DFT results

Task: estimate the HSE06 result for O at an interstitial site near the interface between HfO2/SiO2 and strained Si0.5Ge0.5(001) (in-plane lattice parameter of Si) (0.8 Å deep in a-SiO2 from interface 1 (top (001) surface of Si0.5Ge0.5), bonded to 2 Si at q = 0, to 2 Si at q = -2) (remark: one site in one model; includes a wider rearrangement of the stack; its rebonding leaves an atom further out short of a bond; not converged with the cell's size; its depth differs with its charge; this method missed its lab check).
Answer: (-1/-2) charge transition level above the VBM of Si0.5Ge0.5 0.74 eV, EC − Et (-1/-2, Si0.5Ge0.5) 0.00 eV, thermodynamic transition level ε(-1/-2) relative to the valence band maximum of amorphous SiO2 5.17 eV, energy from the -1/-2 transition level up to the amorphous SiO2 CBM 2.30 eV, thermodynamic transition level ε(-1/-2) relative to the valence band maximum of amorphous HfO2 4.45 eV and energy from the -1/-2 transition level up to the amorphous HfO2 CBM 1.11 eV